Al2Ga2PSb3 (Cm) | PET-MAD-S 1.6 (machine-learned potential) | B_0: 56 GPa
CdHg3SSeTe2 (Pm) | PET-OMat-S (machine-learned potential) | B_0: 39 GPa
Al3PdZr2 (P63/mmc) | EAM (force field) (remark: doubtful: it relaxed to a cell whose proportions differ from the given one's by over 8%) | B_0: 123 GPa
Sc6Zn5Si (Cmmm) | MACE-MPA-0 (machine-learned potential) | B_0: 67 GPa
Ni2VZn (P4/mmm) | PBEsol | B_0: 197 GPa
CsSrSbBr6 (P312) | PET-MAD-S 1.6 (machine-learned potential) | B_0: 11 GPa
Co2Fe7 (P-3m1) | PBEsol | B_0: 212 GPa
Au5ScY4 (P4/mmm) | SevenNet-l3i5 (machine-learned potential) | B_0: 88 GPa
MgCoNi2N (P4/mmm) | SevenNet-0 (machine-learned potential) | B_0: 125 GPa
CrRu2Zn (P4/mmm) | HSE06 | B_0: 239 GPa
O4VZn2 (C2/m) | PBEsol | B_0: 97 GPa
perovskite cesium calcium hydride | LDA | B_0: 28 GPa
HgSTe4Zn4 (R3m) | PBEsol | B_0: 51 GPa
As2SSe2 (R-3m) | PBEsol+D3(BJ) | B_0: 60 GPa
Ba2SrEuPd4Zn4 (C2/m) | MACE-MPA-0 (machine-learned potential) | B_0: 43 GPa
Br2CaClIn (Cmcm) | PBEsol | B_0: 23 GPa
Ba3Pt4SrTe4 (C2/m) | PET-MAD-S 1.6+D3(BJ) (machine-learned potential) | B_0: 65 GPa
HfN4Sc4 (R-3m) | PBEsol | B_0: 164 GPa
Co3FeNi2 (C2/m) | MEAM (force field) | B_0: 213 GPa
AgSnSiAs3 (P1) | PBEsol | B_0: 64 GPa
Cu8Li3Zn3 (C2/m) | PBEsol | B_0: 108 GPa
ordered CaS0.8Se0.2 (C2/m) | MACE-MPA-0+D3(BJ) (machine-learned potential) | B_0: 59 GPa
Ca3Ga3Ge2Mn (P-62m) | PBEsol | B_0: 62 GPa
CY3 (Immm) | r2SCAN | B_0: 58 GPa